Simulation summary

| formula | space group | case | functional | remark | result |
|---|---|---|---|---|---|
| HfPd14Ag | P4/mmm | neutral Pd vacancy (site 1 of 5), 32-atom cell, from the pure elements | MACE-MPA-0 (machine-learned potential) | - | formation energy 1.42 eV |
| TiVN | P4/nmm, tetragonal | (1 0 0) slab, film 6.0 angstroms in thickness | rVV10 | - | work function 3.76 eV |
| Ti3Fe2Al | P4/mmm | (101) surface, 8.3 Å film | EAM (force field) | - | surface energy 1.63 J/m2 |
| MgBeZn2O4 | I-42m, tetragonal | - | DFT-PBEsol | - | volume 10.4 Å³/atom |
| Th2N2Se | P-3m1 | - | DD-RSH-CAM | - | calculated widest gap near the Fermi level 2.594 eV; calculated gap between filled and empty levels 2.594 eV |
| Sn3Si4C3 | Cm, monoclinic | - | LAK | - | density of states within about 0.4 eV of the Fermi level 0.152 states/eV per atom |
| Ba2InSe4 | P21/m, monoclinic | - | DFT-r2SCAN | - | density of states within about 0.4 eV of the Fermi level 0.080 states/eV per atom |
| LaNi2In | R-3m, rhombohedral | (10-10) slab, film 7.7 angstroms in thickness | DFT-r2SCAN | - | surface energy 1.02 J/m2 |
| Rh3Cu | I4/mmm | neutral Cu vacancy, 32-atom cell | DFT-r2SCAN | - | mean outward shift of the defect site's first shell of neighbours -0.029 Å; largest shift of a host atom 0.030 Å |
| MgCuIn4 | I4/mcm, tetragonal | Au-on-Cu substitution (AuCu), 1 in every 4 substituted | SCAN+rVV10 | doubtful: it includes the strain energy of another functional's geometry | substitution energy -1.06 eV |
| SrNbIr | P4/nmm, tetragonal | - | PET-OMat-S (machine-learned potential) | - | lowest optical phonon at the zone centre (negative if imaginary) 70.61 cm⁻¹ |
| Ti2Co2Cu | P4/mbm, tetragonal | (1 0 0) slab, film 13.3 angstroms in thickness | DFT (LDA) | - | density of states within about 0.2 eV of the Fermi level 0.890 states/eV per atom |
| B5P2AsSb2 | R3m | (11-20) surface, 6.9 Å film | DFT-r2SCAN | - | surface energy 1.24 J/m2 |
| Pb4SeTe2S | Cmmm, orthorhombic | - | DFT-r2SCAN | - | formation energy -0.54 eV/atom |
| C14 HfFe2 | P63/mmc | - | PBEsol+DMFT | - | calculated band gap 0.00 eV |
| LaFeIn5 | P4/mmm | Pb substituting for In (12-fold site), 1 in 20 | r2SCAN+rVV10 | not the ground state | substitution energy 0.10 eV |
| GaB4P4Sb | Imm2, orthorhombic | neutral vacant B site (VB) (site 2 of 4), 50 atoms per supercell | DFT-HSE06 | - | density of states within about 0.4 eV of the Fermi level 0.057 states/eV per atom |
| KH2CoPO5 | Pmn21, orthorhombic | As-on-P substitution (AsP), 1 in every 4 substituted | r2SCAN+rVV10 | - | net spin moment of the cell 12 μB; largest spin moment on one atom 2.649 μB |
| TiPt2Cu | I4/mmm | (100) surface, 3.9 Å film | DFT-r2SCAN | - | density of states within about 0.2 eV of the Fermi level 0.843 states/eV per atom |
| ZrSi2O6 | C2/c, monoclinic | As-on-O substitution (AsO) (site 3 of 3), 1 in every 24 substituted | DFT-r2SCAN | - | net spin moment of the cell 1 μB; largest spin moment on one atom 0.389 μB |
| Te2Se | - | neutral Te vacancy (6-fold site) in a sheet, 48-atom cell, Se-rich | PET-OMat-S+D3(BJ) (machine-learned potential) | - | formation energy 0.85 eV |
| Pd6SnTe2 | P-62m | (10-10) surface, 12.9 Å film | SevenNet-l3i5 (machine-learned potential) | - | surface energy 0.61 J/m2 |
| BaIrAs2 | Cmcm, orthorhombic | (0 0 1) slab, film 4.5 angstroms in thickness | SOGGA | - | work function 2.86 eV |
| MoPt2Si2Ge | - | slab model of the (010) surface, ≈9-Å-thick layer, indices in the ordered crystal's lattice basis | DFT-r2SCAN | - | calculated band gap 0.00 eV |